DFT results

HfPdAu6 (C2/m) by DFT (r2SCAN) => reflectance (450 nm) 52 %, reflectance (550 nm) 51 %, reflectance (633 nm) 51 %, reflectance (650 nm) 52 %
VW₅Cr₄ (P4/mmm) by DFT (r2SCAN) => shear modulus 131 GPa, Young's modulus 341 GPa, Poisson ratio 0.31, density 14.2 g/cm³, hydrostatic bulk modulus 292 GPa, universal anisotropy index 0.20
Sc₆FeS₂ (P6̄2m) by DFT (r2SCAN) => net magnetic moment 0.21 μB per atom
Zn₇Ga₁₂Al (R3̄) by DFT (r2SCAN) => interband ε2 (0.5 eV) 241, interband ε2 (0.75 eV) 147, interband ε2 (1 eV) 94, interband ε2 (1.25 eV) 70, interband ε2 (1.5 eV) 53, interband ε2 (2 eV) 29
LaAcAs₂ (R3̄m) by r²SCAN+rVV10 shifted to the HSE06 gap => refractive index at 589 nm (across c) 3.23, refractive index at 589 nm (along c) 3.22
LaNi₄Pt (Cmmm) by DFT (r2SCAN) => absorption of a small sphere in water (400 to 700 nm) 15 μm²/μm³, absorption of a small sphere in water (700 to 1350 nm) 4.0 μm²/μm³
TlPb₂PuBr₈ (P2/m) by hybrid DFT (HSE06) => theoretical least direct gap 2.84 eV
La4Ni2GaGe4 (C2/m) by DFT (r2SCAN) => reflectance (450 nm) 48 %, reflectance (550 nm) 50 %, reflectance (633 nm) 52 %, reflectance (650 nm) 52 %
BaCeZn2Si2 (P-3m1) by DFT (r2SCAN) => resistivity times mean free path along worst axis 92.3 ×10⁻¹⁶ Ω m²
Ho₃Rh₉Sn₃Si₂ (P6̄2m) by DFT (r2SCAN) => absorption of a small sphere in water (400 to 700 nm) 16 μm²/μm³, absorption of a small sphere in water (700 to 1350 nm) 4.5 μm²/μm³
Li8TiO6 (P63cm) by DFT (r2SCAN) => energy above hull 9 meV/atom, cohesive energy 4.63 eV/atom, density 2.34 g/cm³
Cs2TiI2Cl4 (I4/mmm) by r²SCAN+rVV10 => electron mass (in the ab plane) 4.2 m_e, electron mass (along c) 2.3 m_e
Ac4N2Se2S (C2/m) by r²SCAN+rVV10 => mean electron effective mass 0.88 electron masses
RbAuSe₂ (P4/mbm) by r²SCAN+rVV10 => gap slope with pressure -43.4 meV/GPa, theoretical gap slope with log volume 1.07 eV, theoretical least direct gap slope with log volume 0.32 eV, hydrostatic bulk modulus 24.5 GPa
Zr6NiSn2H10 (P-62c) by DFT (r2SCAN) => states at the Fermi level 0.41 per eV per atom
LaMg3Ge2 (C2/m) by DFT (r2SCAN) => reflectance (450 nm) 55 %, reflectance (550 nm) 51 %, reflectance (633 nm) 50 %, reflectance (650 nm) 49 %